Simulation summary

r2SCAN gives orthorhombic Ca4RhSn8 [#25] a Rh 4d PDOS per atom integrated over occupied states of 8.6, a centre of gravity of the occupied Rh 4d states with respect to the Fermi energy of -2.72 eV, a Sn 5s PDOS per atom integrated over occupied states of 1.6, a centre of gravity of the occupied Sn 5s states with respect to the Fermi energy of -7.11 eV, a Sn 5p PDOS per atom integrated over occupied states of 2.9 and a centre of gravity of the occupied Sn 5p states with respect to the Fermi energy of -2.44 eV.
r2SCAN gives tetragonal La2Ni3RuP4 [#115] a La 5d PDOS per atom integrated over occupied states of 2.4, a La 4f PDOS per atom integrated over occupied states of 0.2, a centre of gravity of the occupied La 4f states with respect to the Fermi energy of -2.31 eV, a Ni 3d PDOS per atom integrated over occupied states of 8.8, a centre of gravity of the occupied Ni 3d states with respect to the Fermi energy of -2.58 eV and a Ru 4d PDOS per atom integrated over occupied states of 7.4.
r2SCAN predicts that orthorhombic PdCu5Ge2 [#55] has a Pd 4d PDOS per atom integrated over occupied states of 9.3, a centre of gravity of the occupied Pd 4d states with respect to the Fermi energy of -3.65 eV, a Cu 3d PDOS per atom integrated over occupied states of 9.7, a centre of gravity of the occupied Cu 3d states with respect to the Fermi energy of -3.25 eV, a Ge 4s PDOS per atom integrated over occupied states of 1.6 and a centre of gravity of the occupied Ge 4s states with respect to the Fermi energy of -9.10 eV.
r²SCAN+rVV10 predicts that cubic magnesium indium selenide (MgIn2Se4) [#227] has an In 5s PDOS per atom integrated over occupied states of 1.0, a normalized first moment of the occupied In 5s projected density of states about the VBM of -5.57 eV, an In 5p PDOS per atom integrated over occupied states of 1.6, a Se 4p PDOS per atom integrated over occupied states of 4.8 and a normalized first moment of the occupied Se 4p projected density of states about the VBM of -1.89 eV.